{"compound": "amorphous SiO₂ with 4.1 OH/nm²", "system": "reaction O-H* + O-TaCl4* → (O)2TaCl3* + HCl (later ligand exchange; following O-H* + TaCl5 → O-TaCl4* + HCl; the grafted Ta is bonded to one O and one OH of the surface), in-plane supercell area 1.45 nm²", "method": "r²SCAN+rVV10", "remark": "this method missed its lab check on barriers; a higher saddle may lie on the way; one patch of a glass that a learned potential made; the saddle may be that of another motion", "Ea [eV]": 0.49, "barrier for the back reaction of the adsorbed products [eV]": 0.06, "effective energy barrier including the desorption step (largest climb from any state to any later state) [eV]": 0.90}
{"compound": "Si(110) with a monolayer of F (one on each outermost Si atom)", "system": "etch step (*Si)(*SiF)2SiF + HF(g) → (*Si)(*SiF)SiF2 + *SiHF (HF breaking the Si-Si chain bond), A_cell = 1.25 nm²", "method": "r²SCAN+rVV10", "remark": "this method missed its lab check on barriers", "energy barrier from the adsorbed reactants to the transition state [eV]": 1.90, "transition state energy ETS referenced to the free reactants [eV]": 1.62, "backward activation energy Ea,b [eV]": 2.00, "overall activation barrier ΔE‡ (largest uphill difference between any state and a subsequent one) [eV]": 1.90}